Computed values

HSE06 gives BaAl2Se2S2 [Cccm] a computed least direct gap of 4.34 eV, a density of 3.55 g/cm³ and an energy above competing phases of 5 meV/atom. r²SCAN gives ZnTi(BO3)2 [R-3] a volume of 9.1 Å³ per atom. GGA-PBE predicts that Ta5Os2Cu [R-3m] has a net moment of 0.00 μB per atom. r²SCAN gives EuPd3 [Pm-3m] a density of 10.92 g/cm³. GGA-PBE predicts that Cs4Na2O [I4/mmm] has a volume of 59.8 Å³ per atom. r2SCAN+rVV10 gives Cs2SrCaBr6 [I4/m] a volume of 37.9 Å³ per atom. r²SCAN gives ZrCoGa5 [P4/mmm] a shear modulus of 63 GPa and a Young's modulus of 161 GPa. r2SCAN+rVV10 gives EuSO4 [P21/m] a computed least direct gap of 1.87 eV. r²SCAN gives GeVO4 [I41md] a density of 5.44 g/cm³, an energy above competing phases of 2 meV/atom and a cohesive energy of 5.54 eV/atom. r2SCAN+rVV10 predicts that NaLiO [P4/nmm] has a net moment of 0.00 μB per atom. GGA-PBE gives NaF2 [I4/mmm] a net moment of 0.00 μB per atom. GGA-PBE gives HfTa2O7 [Ima2] a net moment of 0.00 μB per atom.